First-principles data

With transition-state theory on r²SCAN+rVV10, we obtain for (2,4-dimethylpentadienyl)(ethylcyclopentadienyl)ruthenium adsorbed on a full inhibitor layer of 3-hexyne (bound by hexyne → C6H9* + ½ H2; 2.8 per nm²) on bare TiN(100) (1.78 nm² cell, gas at 10 Pa) (remark: not checked against measurements; with estimated vibrations) a log10(θ) at adsorption-desorption equilibrium for the intact molecule, 250 °C, reactions ignored of -7.6.
Calculations on iodoethane adsorbed on SiOCH model surface of methylated a-SiO2 (2.8 Si-CH3/nm², 1.4 OH/nm²) (at a gas pressure of 10 Pa, in a 1.45 nm² simulation cell) with transition-state theory on rev-vdW-DF2//r²SCAN+rVV10 (remark: not checked against measurements; one patch of a glass that a learned potential made; the slab may have a lower form) yield a log10(θ) at adsorption-desorption equilibrium for the intact molecule, 250 °C, reactions ignored of -8.3.
Calculations on Si3H8 adsorbed on amorphous Al2O3 surface with an OH density of 7.2 nm⁻² (at a gas pressure of 10 Pa, in a 1.11 nm² simulation cell) with transition-state theory on ωB97M-V//r²SCAN+rVV10 (remark: not checked against measurements; includes a surface proton's move; one patch of a glass that a learned potential made; the slab has a lower form) yield a log10(θ) at adsorption-desorption equilibrium for the intact molecule, 250 °C, reactions ignored of -5.0.
Calculations on (benzene)(1,3-cyclohexadiene)ruthenium adsorbed on a full inhibitor layer of acetic acid (bound by AcOH + NH2* → C2H3O2* + NH3; 4.3 per nm²), less one molecule per cell, on a-Si3N4 with 4.3 NH2/nm² and 4.3 NH/nm² (at a gas pressure of 10 Pa, in a 1.16 nm² simulation cell) with transition-state theory on HSE06-D3(BJ)//r²SCAN+rVV10 (remark: not checked against measurements; one patch of a glass that a learned potential made; the slab has a lower form; with estimated vibrations) yield a log10(θ) at adsorption-desorption equilibrium for the intact molecule, 250 °C, reactions ignored of -6.7.
Calculations on (cyclopentadienyl)tris(dimethylamido)hafnium adsorbed on a full inhibitor layer of acetic acid (bound by AcOH → C2H3O2* + ½ H2; 7.4 per nm²) on W(110) (clean surface) (at a gas pressure of 10 Pa, in a 1.48 nm² simulation cell) with transition-state theory on r²SCAN+rVV10 (remark: not checked against measurements; with estimated vibrations) yield a log10(θ) at adsorption-desorption equilibrium for the intact molecule, 250 °C, reactions ignored of -10.2.
With transition-state theory on ωB97M-V//r²SCAN+rVV10, we obtain for tetrakis(dimethylamido)hafnium adsorbed on a full inhibitor layer of butylamine (bound by BuNH2 + OH* → C4H10N* + H2O; 4.2 per nm²), less one molecule per cell, on amorphous HfO2 surface with an OH density of 6.7 nm⁻² (at a gas pressure of 10 Pa, in a 1.19 nm² simulation cell) (remark: not checked against measurements; one patch of a glass that a learned potential made; the adsorbed precursor has a lower state, perhaps behind a barrier; with estimated vibrations) a log10(θ) at adsorption-desorption equilibrium for the intact molecule, 250 °C, reactions ignored of -6.8.
With transition-state theory on HSE06-D3(BJ)//r²SCAN+rVV10, we obtain for H2O adsorbed on a full inhibitor layer of bis(dimethylamino)dimethylsilane (bound by SiMe2(NMe2)2 + H* → SiC4H12N* + C2H7N; 1.4 per nm²) on Cu2O(100) with a bridging OH density of 5.6 nm⁻², as a model of the native oxide on Cu (at a gas pressure of 10 Pa, in a 1.43 nm² simulation cell) (remark: r2SCAN+rVV10 missed its lab check on layers' densities and losses) a log10(θ) at adsorption-desorption equilibrium for the intact molecule, 250 °C, reactions ignored of -7.2.
With transition-state theory on r²SCAN+rVV10, we obtain for tetrakis(tert-butoxo)hafnium adsorbed on a full inhibitor layer of acetylacetone (enol) (bound by Hacac → C5H7O2* + ½ H2; 2.7 per nm²) on Cu(111) (clean surface) (at a gas pressure of 10 Pa, in a 1.48 nm² simulation cell) (remark: not checked against measurements; the inhibitors move aside, over an unknown barrier; with estimated vibrations) a log10(θ) at adsorption-desorption equilibrium for the intact molecule, 250 °C, reactions ignored of -10.6.
With transition-state theory on r²SCAN+rVV10, we obtain for MoO2Cl2 adsorbed on a full inhibitor layer of butyl(dimethylamino)dimethylsilane (bound by SiMe2(nBu)(NMe2) → SiC8H20N* + ½ H2; 2.0 per nm²), less one molecule per cell, on bare Mo(110) (1.54 nm² cell, gas at 10 Pa) (remark: not checked against measurements; with estimated vibrations) a log10(θ) at adsorption-desorption equilibrium for the intact molecule, 400 °C, reactions ignored of 0.0.
With transition-state theory on r²SCAN+rVV10, we obtain for methoxo(methyl)bis(methylcyclopentadienyl)hafnium adsorbed on a full inhibitor layer of (dimethylamino)trimethylsilane (bound by SiMe3(NMe2) → SiC5H14N* + ½ H2; 1.9 per nm²), less one molecule per cell, on bare Ru(0001) (1.57 nm² cell, gas at 10 Pa) (remark: not checked against measurements; with estimated vibrations) a log10(θ) at adsorption-desorption equilibrium for the intact molecule, 250 °C, reactions ignored of -2.4.
Calculations on H2O adsorbed on a full inhibitor layer of 3-hexyne (bound by hexyne + H* → C6H11*; 2.7 per nm²) on amorphous TiO2 surface with an OH density of 4.1 nm⁻² (at a gas pressure of 10 Pa, in a 1.46 nm² simulation cell) with transition-state theory on ωB97M-V//r²SCAN+rVV10 (remark: r2SCAN+rVV10 missed its lab check on layers' densities and losses; one patch of a glass that a learned potential made) yield a log10(θ) at adsorption-desorption equilibrium for the intact molecule, 250 °C, reactions ignored of -4.4.
With transition-state theory on r²SCAN+rVV10, we obtain for tricarbonyl(trimethylenemethane)ruthenium adsorbed on a full inhibitor layer of (dimethylamino)trimethylsilane (bound by SiMe3(NMe2) + H* → SiC3H9* + C2H7N; 3.9 per nm²) on amorphous Ta2O5 with 4.7 OH per nm² (1.27 nm² cell, gas at 10 Pa) (remark: not checked against measurements; one patch of a glass that a learned potential made; the slab has a lower form; with estimated vibrations) a log10(θ) at adsorption-desorption equilibrium for the intact molecule, 250 °C, reactions ignored of -9.3.
With transition-state theory on optB88-vdW//r²SCAN+rVV10, we obtain for tetrakis(dimethylamido)molybdenum adsorbed on Pt(111) (clean surface) (at a gas pressure of 10 Pa, in a 1.07 nm² simulation cell) (remark: not checked against measurements; its electronic state is in doubt) a log10(θ) at adsorption-desorption equilibrium for the intact molecule, 250 °C, reactions ignored of 0.0.